DFT results

Q: What does r2SCAN+rVV10 give for rhombohedral BaThSb₂ in R3̄m, no. 166?
A: The E_f is -1.26 eV per atom.

Task: estimate the r2SCAN result for monoclinic CsIn(HPO₄)₂ in P2₁/c, no. 14.
Answer: E_f -2.11 eV per atom

Q: What does r2SCAN give for hexagonal Pd₆Ge₂P in P6̄2m, no. 189?
A: The E_f is -0.52 eV per atom.

Task: estimate the r2SCAN result for hexagonal LaPt₆Ge₃Si in P6̄m2, no. 187.
Answer: E_f -0.75 eV per atom

Task: estimate the r2SCAN result for monoclinic Ag₃BrF₅ in C2/m, no. 12.
Answer: E_f -1.11 eV per atom

Task: estimate the r2SCAN result for hexagonal Sr₂AuZnSn₂ in P6̄m2, no. 187.
Answer: E_f -0.69 eV per atom

Task: estimate the r2SCAN result for rhombohedral AgAl in R3̄m, no. 166.
Answer: E_f -0.03 eV per atom

Task: estimate the r2SCAN+rVV10 result for Y2Sc2BiSb in I4mm.
Answer: E_f -0.90 eV per atom

Task: estimate the r2SCAN result for monoclinic Ca₂LaNbO₆ in P2₁/c, no. 14.
Answer: E_f -3.30 eV per atom

Q: What does r2SCAN give for tetragonal Na₂CuAsS₄ in I4̄, no. 82?
A: The E_f is -0.69 eV per atom.

Q: What does r2SCAN give for tetragonal BaEuAg₂S₂F₂ in P4mm, no. 99?
A: The E_f is -2.23 eV per atom.

Task: estimate the r2SCAN+U result for Fe(NH3)2PO4 in P21/c.
Answer: E_f -1.21 eV per atom